compound, space group, functional, result
BeZnSi2P4, I-4, DFT (r2SCAN), ρ 2.97 g/cm³; signed distance to the hull of all other phases (positive above) 10 meV per atom; cohesive energy 3.94 eV per atom
MgIrIn5, P4/mmm, DFT (r2SCAN), ρ 8.26 g/cm³; signed distance to the hull of all other phases (positive above) 78 meV per atom; cohesive energy 3.11 eV per atom; D(E_F) 0.41 per eV per atom
Ta₂NiRh₅, "Pbam, No. 55", revTPSS, ρ 13.97 g/cm³; D(E_F) 0.65 per eV per atom
Sr₂Zn₆Si₃, "P6̄2m, No. 189", DFT (r2SCAN), ρ 5.13 g/cm³; signed distance to the hull of all other phases (positive above) 18 meV per atom; cohesive energy 2.73 eV per atom; D(E_F) 0.19 per eV per atom
MgIrIn₂, "Cmcm, No. 63", DFT (r2SCAN), ρ 9.15 g/cm³; signed distance to the hull of all other phases (positive above) 17 meV per atom; cohesive energy 3.72 eV per atom; D(E_F) 0.34 per eV per atom
Pt₆Cu₅Sn, "Immm, No. 71", r2SCAN+rVV10, ρ 15.93 g/cm³; signed distance to the hull of all other phases (positive above) 1 meV per atom; cohesive energy 5.30 eV per atom; D(E_F) 0.37 per eV per atom
SrRu₂Zn₂B, "P4/mmm, No. 123", DFT (r2SCAN), ρ 7.15 g/cm³; signed distance to the hull of all other phases (positive above) 30 meV per atom; cohesive energy 4.17 eV per atom; D(E_F) 0.63 per eV per atom
MgMnTe₂, "P4̄m2, No. 115", r2SCAN+rVV10, ρ 4.32 g/cm³; signed distance to the hull of all other phases (positive above) 19 meV per atom; cohesive energy 3.35 eV per atom